First-principles data

At the DFT-r2SCAN level, Gd₃Sb₅O₁₂ (No. 217) shows an rms vibrational amplitude of gadolinium along a single axis at T = 0 K of 0.033 angstrom, an rms vibrational amplitude of antimony along a single axis at T = 0 K of 0.034 angstrom and an rms vibrational amplitude of oxygen along a single axis at T = 0 K of 0.059 angstrom.
According to DFT-r2SCAN, La₃TeO₉B (No. 173) has an rms vibrational amplitude of lanthanum along a single axis at T = 0 K of 0.033 angstrom, an rms vibrational amplitude of boron along a single axis at T = 0 K of 0.052 angstrom, an rms vibrational amplitude of tellurium along a single axis at T = 0 K of 0.029 angstrom and an rms vibrational amplitude of oxygen along a single axis at T = 0 K of 0.059 angstrom.